Computed values

## 4H-SiC, $\mathrm{F_{i}}$–$\mathrm{V_{Si}}$ center, Si_h site, net magnetic moment 1 μB when the charge is 0 and 2 μB when it is -1
HSE results
remark: the spin is unsure; may be a broken-symmetry spin state; such barriers missed their lab check, and real ones can be far lower
classical capture barrier from the configuration-coordinate curves (electron capture at charge 0): 1.86 eV
Marcus capture barrier (electron capture at charge 0): 0.78 eV
Marcus capture barrier (hole capture at charge -1): 2.06 eV

## rutile (TiO$_{2}$), $\mathrm{Co_{Ti}}$ center, net magnetization 3 μB (q = +2), 2 μB (q = +1)
DD-r2SCAN results
remark: the same atoms are lower as another defect; one charge is never the lowest (negative U); the carrier changes its orbital on the way; depends on the cell's size; from an extrapolated curve; such barriers missed their lab check, and real ones can be far lower
classical capture barrier from the configuration-coordinate curves (electron capture at charge +2): 0.86 eV
Marcus capture barrier (electron capture at charge +2): 0.72 eV

## alpha-quartz SiO$_{2}$, $\mathrm{F_{i}}$–$\mathrm{N_{O}}$ center, net magnetization 1 μB (q = -1), 0 μB (q = -2)
HISS results
remark: it has rearranged away from the named sites; the pair isn't bound at some charges; one vibration describes it poorly; such barriers missed their lab check, and real ones can be far lower
classical capture barrier from the configuration-coordinate curves (electron capture at charge -1): 0.39 eV
Marcus capture barrier (electron capture at charge -1): 0.22 eV

## alpha-GaN, $\mathrm{F_{i}}$–$\mathrm{Li_{Ga}}$ center, net magnetization 0 μB (q = +1), 1 μB (q = 0)
DD-r2SCAN results
remark: the same atoms are lower as another defect; the spin is unsure; may be a broken-symmetry spin state; the carrier's state changes on the way, so the curve is extrapolated; from an extrapolated curve; such barriers missed their lab check, and real ones can be far lower
classical capture barrier from the configuration-coordinate curves (electron capture at charge +1): 2.16 eV
Marcus capture barrier (electron capture at charge +1): 1.44 eV

## wurtzite ZnO, $\mathrm{As_{Zn}}$ center, net magnetization 0 μB (q = +3), 1 μB (q = +2)
DD-r2SCAN results
remark: one charge is never the lowest (negative U); from an extrapolated curve; such barriers missed their lab check, and real ones can be far lower
classical capture barrier from the configuration-coordinate curves (electron capture at charge +3): 0.09 eV
Marcus capture barrier (electron capture at charge +3): 0.13 eV
Marcus capture barrier (hole capture at charge +2): 0.20 eV

## monoclinic HfO2 (space group P21/c), Al on Hf's site next to a vacancy of O, on the O site with 3 Hf neighbours at a mean 2.08 Å, net spin 1 μB at charge 0 and 0 μB at charge -1, in a metastable form at charge -1
r²SCAN results
remark: such barriers missed their lab check, and real ones can be far lower
classical capture barrier from the configuration-coordinate curves (electron capture at charge 0): 0.04 eV
Marcus capture barrier (electron capture at charge 0): 0.05 eV

## diamond cubic Si, $\mathrm{Te_{Si}}$–$\mathrm{Bi_{Si}}$ center, net magnetization 0 μB (q = +3), 1 μB (q = +2)
HSE results
remark: one charge is never the lowest (negative U); the pair isn't bound at some charges; such barriers missed their lab check, and real ones can be far lower
classical capture barrier from the configuration-coordinate curves (hole capture at charge +2): 0.00 eV
Marcus capture barrier (hole capture at charge +2): 0.00 eV

## hexagonal La2O3 (space group P-3m1), Ni on La's site, net spin 4 μB at charge +1 and 3 μB at charge 0
DD-r2SCAN results
remark: the same atoms are lower as another defect; the host also self-traps holes; from an extrapolated curve; such barriers missed their lab check, and real ones can be far lower
classical capture barrier from the configuration-coordinate curves (hole capture at charge 0): 0.01 eV

## beta-Ga$_{2}$O$_{3}$, $\mathrm{Se_{O}}$ center, O sublattice position coordinated by 4 Ga atoms, mean separation 2.01 Å, total spin magnetization 0 μB (charge state +4), 1 μB (charge state +3), metastable state of the +3 defect
DD-r2SCAN results
remark: it has rearranged away from the named sites; one charge is never the lowest (negative U); an unsure charge correction; the host also self-traps holes; such barriers missed their lab check, and real ones can be far lower
classical capture barrier from the configuration-coordinate curves (hole capture at charge +3): 0.11 eV

## c-In$_{2}$O$_{3}$, $\mathrm{Tc_{In}}$ center, In sublattice position coordinated by 6 O atoms, mean separation 2.19 Å, total spin magnetization 2 μB (charge state +2), 3 μB (charge state +1), metastable state of the +1 defect
HISS results
remark: the host also self-traps holes; such barriers missed their lab check, and real ones can be far lower
classical capture barrier from the configuration-coordinate curves (hole capture at charge +1): 0.09 eV
Marcus capture barrier (hole capture at charge +1): 0.05 eV

## ZB GaAs, $\mathrm{Ta_{i}}$ center, net magnetization 2 μB (q = +1), 1 μB (q = 0)
HSE results
remark: such barriers missed their lab check, and real ones can be far lower
classical capture barrier from the configuration-coordinate curves (electron capture at charge +1): 0.03 eV
Marcus capture barrier (electron capture at charge +1): 0.03 eV
Marcus capture barrier (hole capture at charge 0): 1.51 eV

## rutile GeO$_{2}$, $\mathrm{Ag_{Ge}}$ center, net magnetization 2 μB (q = -1), 1 μB (q = -2)
HISS results
remark: the carrier changes its orbital on the way; from an extrapolated curve; such barriers missed their lab check, and real ones can be far lower
classical capture barrier from the configuration-coordinate curves (electron capture at charge -1): 0.07 eV

## wurtzite AlN, $\mathrm{Hf_{Al}}$ center, net magnetization 1 μB (q = 0), 2 μB (q = -1)
HISS results
remark: the spin is unsure; such barriers missed their lab check, and real ones can be far lower
classical capture barrier from the configuration-coordinate curves (electron capture at charge 0): 0.02 eV
Marcus capture barrier (electron capture at charge 0): 0.03 eV

## HfSiO4 (space group I41/amd), Ti on Hf's site, net spin 1 μB at charge -1 and 2 μB at charge -2
HISS results
remark: the carrier changes its orbital on the way; from an extrapolated curve; such barriers missed their lab check, and real ones can be far lower
classical capture barrier from the configuration-coordinate curves (electron capture at charge -1): 0.00 eV

## α-BeO, $\mathrm{H_{i}}$ center, total spin moment of 0 μB in the +1 charge state and 1 μB in the 0 charge state, with a metastable structure in the 0 charge state
HSE results
remark: one charge is never the lowest (negative U); such barriers missed their lab check, and real ones can be far lower
classical capture barrier from the configuration-coordinate curves (hole capture at charge 0): 1.44 eV

## tetragonal SrTiO3 (space group I4/mcm), Cr on Ti's site, net spin 2 μB at charge 0 and 3 μB at charge -1
HISS results
remark: the carrier changes its orbital on the way; depends on the cell's size; may include a distortion of the host itself; such barriers missed their lab check, and real ones can be far lower
classical capture barrier from the configuration-coordinate curves (electron capture at charge 0): 0.33 eV
Marcus capture barrier (electron capture at charge 0): 0.41 eV
Marcus capture barrier (hole capture at charge -1): 0.00 eV

## InGaZnO$_{4}$ (space group P2/m), $\mathrm{F_{i}}$–$\mathrm{Al_{Ga}}$ center, ordered cation arrangement, net magnetization 2 μB (q = +1), 1 μB (q = 0)
r²SCAN results
remark: the same atoms are lower as another defect; one charge would lose its carrier to a band; from an extrapolated curve; such barriers missed their lab check, and real ones can be far lower
classical capture barrier from the configuration-coordinate curves (hole capture at charge 0): 0.24 eV
Marcus capture barrier (hole capture at charge 0): 0.24 eV

## bixbyite Y$_{2}$O$_{3}$, $\mathrm{Si_{Y}}$ center, Y sublattice position coordinated by 6 O atoms, mean separation 2.28 Å, total spin magnetization 1 μB (charge state 0), 0 μB (charge state -1), metastable state of the 0 defect
DD-r2SCAN results
remark: it has rearranged away from the named sites; one charge is never the lowest (negative U); such barriers missed their lab check, and real ones can be far lower
classical capture barrier from the configuration-coordinate curves (electron capture at charge 0): 0.09 eV
Marcus capture barrier (electron capture at charge 0): 0.08 eV

## beta-Si$_{3}$N$_{4}$, $\mathrm{Si_{N}}$–$\mathrm{Mg_{Si}}$ center, N sublattice position coordinated by 3 Si atoms, mean separation 1.73 Å, total spin magnetization 1 μB (charge state 0), 0 μB (charge state -1), metastable state of the 0 defect
r²SCAN results
remark: it has rearranged away from the named sites; such barriers missed their lab check, and real ones can be far lower
classical capture barrier from the configuration-coordinate curves (electron capture at charge 0): 0.39 eV
Marcus capture barrier (electron capture at charge 0): 0.24 eV
classical capture barrier from the configuration-coordinate curves (hole capture at charge -1): 1.63 eV
Marcus capture barrier (hole capture at charge -1): 0.99 eV

## monoclinic ZrO$_{2}$ (space group P2$_{1}$/c), $\mathrm{Pd_{Zr}}$ center, total spin moment of 1 μB in the -1 charge state and 0 μB in the -2 charge state, with a metastable structure in the -2 charge state
HSE results
remark: a lower electronic state was found; such barriers missed their lab check, and real ones can be far lower
classical capture barrier from the configuration-coordinate curves (electron capture at charge -1): 0.31 eV
Marcus capture barrier (electron capture at charge -1): 0.28 eV

## theta-Al$_{2}$O$_{3}$, $\mathrm{V_{O}}$ center, 3-fold Al-coordinated O site, mean distance 1.79 Å, total magnetic moment 0 μB for q = 0 and 1 μB for q = -1
r²SCAN results
remark: one charge would lose its carrier to a band; such barriers missed their lab check, and real ones can be far lower
classical capture barrier from the configuration-coordinate curves (electron capture at charge 0): 0.32 eV

## MgO (space group Fm-3m), $\mathrm{Li_{Mg}}$ center, net magnetization 1 μB (q = 0), 0 μB (q = -1)
HSE results
remark: from an extrapolated curve; such barriers missed their lab check, and real ones can be far lower
classical capture barrier from the configuration-coordinate curves (hole capture at charge -1): 0.06 eV
Marcus capture barrier (hole capture at charge -1): 0.09 eV

## HfZrO$_{4}$ (space group Pc), $\mathrm{Sr_{Hf}}$ center, net magnetization 1 μB (q = +1), 0 μB (q = 0)
HISS results
remark: the same atoms are lower as another defect; the host also self-traps holes; such barriers missed their lab check, and real ones can be far lower
classical capture barrier from the configuration-coordinate curves (hole capture at charge 0): 0.01 eV
Marcus capture barrier (hole capture at charge 0): 0.01 eV

## zinc-blende InP (space group F-43m), $\mathrm{Rh_{In}}$ center, net magnetization 1 μB (q = +1), 2 μB (q = 0)
HISS results
remark: the spin is unsure; from an extrapolated curve; such barriers missed their lab check, and real ones can be far lower
classical capture barrier from the configuration-coordinate curves (electron capture at charge +1): 1.00 eV
classical capture barrier from the configuration-coordinate curves (hole capture at charge 0): 0.10 eV